[PBEsol] Sc2AlBiO6 (scandium aluminum bismuth oxide) (R3), R3 configuration, 88% heteroatomic pairs: energy relative to the R3 ordering with 100% unlike pairs = -15.55 meV/atom
[MACE-MPA-0 (machine-learned potential)] Sc2InGaO6 (scandium indium gallium oxide) (R3), R3 configuration, 12% heteroatomic pairs: energy relative to the R3 ordering with 100% unlike pairs = -7.078 meV/atom
[MACE-MPA-0 (machine-learned potential)] InGa2AlO6 (indium gallium aluminum oxide) (R3), R3 configuration, 42% heteroatomic pairs: energy relative to the R3 ordering with 100% unlike pairs = 6.915 meV/atom
[PBEsol] Li2TaNbO6 (lithium tantalum niobium oxide) (R3), R3 configuration, 23% heteroatomic pairs: energy relative to the R3 ordering with 100% unlike pairs = 165.2 meV/atom
[SevenNet-l3i5 (machine-learned potential)] Y2LuScO6 (R3), R3 order with 23% unlike pairs: energy relative to the R3 ordering with 100% unlike pairs = 15.07 meV/atom